Simulation summary

We ran r2SCAN on a (001)-oriented surface of Ta-Pd compound TaPd2 [I4/mmm, No. 139] (d_slab = 8.4 Å) and found that its mean nearest-neighbor separation is 2.724 angstrom, its film thickness (nucleus to nucleus) is 6.859 angstrom and its minimum interatomic distance is 2.722 angstrom.
We ran HSE06 on a (010)-oriented surface of gallium aluminum phosphide Ga2AlP3 [Cc, No. 9] (d_slab = 11.6 Å) and found that its mean nearest-neighbor separation is 2.344 angstrom, its film thickness (nucleus to nucleus) is 10.07 angstrom and its minimum interatomic distance is 2.320 angstrom.
We ran r2SCAN on a (100)-oriented surface of ytterbium copper antimonide YbCuSb2 [P4/nmm, No. 129] (d_slab = 12.9 Å) and found that its mean nearest-neighbor separation is 2.769 angstrom, its film thickness (nucleus to nucleus) is 11.43 angstrom and its minimum interatomic distance is 2.502 angstrom.
We ran HSE06 on a (100)-oriented surface of ordered In0.6Al0.4Sb [I-4m2, No. 119] (d_slab = 6.8 Å) and found that its mean nearest-neighbor separation is 2.750 angstrom, its film thickness (nucleus to nucleus) is 5.178 angstrom and its minimum interatomic distance is 2.661 angstrom.
When a (110)-oriented surface of strontium tin telluride SrSn2Te3 [Pmc21, No. 26] (d_slab = 4.0 Å) is calculated with HSE06, the mean nearest-neighbor separation is 2.945 angstrom, the film thickness (nucleus to nucleus) is 2.668 angstrom and the minimum interatomic distance is 2.833 angstrom.
When an ultrathin sheet of Si2Te [Cmcm, No. 63] (1L nanosheet) is calculated with r2SCAN+rVV10, the mean nearest-neighbor separation is 2.415 angstrom, the z_max − z_min of the atomic positions is 7.250 angstrom, the lattice parameter a is 3.819 angstrom and the cell length b is 3.977 angstrom.
When a (001)-oriented surface of cubic PdSe2 (d_slab = 9.3 Å) is calculated with r2SCAN, the mean nearest-neighbor separation is 2.452 angstrom, the film thickness (nucleus to nucleus) is 7.969 angstrom and the minimum interatomic distance is 2.381 angstrom.
We ran HSE06 on the (11-20) surface of Cs2SnHgBr6 [R-3] (12.0 Å film) and found that its mean nearest-neighbor separation is 2.912 angstrom, its film thickness (nucleus to nucleus) is 11.29 angstrom and its minimum interatomic distance is 2.568 angstrom.
When a (10-11)-oriented surface of Mg-Cu-Zn compound MgCu6Zn6 [P6/mmm, No. 191] (d_slab = 11.4 Å) is calculated with r2SCAN, the mean nearest-neighbor separation is 2.499 angstrom, the film thickness (nucleus to nucleus) is 10.17 angstrom and the minimum interatomic distance is 2.382 angstrom.
When a (001)-oriented surface of indium gallium telluride InGaTe3 [P21/c, No. 14] (d_slab = 5.5 Å) is calculated with HSE06, the mean nearest-neighbor separation is 2.633 angstrom, the film thickness (nucleus to nucleus) is 5.385 angstrom and the minimum interatomic distance is 2.564 angstrom.
When the (101) surface of Ta5W4Al [P4/mmm] (9.6 Å film) is calculated with r2SCAN, the mean nearest-neighbor separation is 2.694 angstrom, the film thickness (nucleus to nucleus) is 8.818 angstrom and the minimum interatomic distance is 2.570 angstrom.
We ran HSE06 on a (11-20)-oriented surface of magnesium lead selenide MgPbSe2 [R3m, No. 160] (d_slab = 12.0 Å) and found that its mean nearest-neighbor separation is 2.680 angstrom, its film thickness (nucleus to nucleus) is 11.86 angstrom and its minimum interatomic distance is 2.527 angstrom.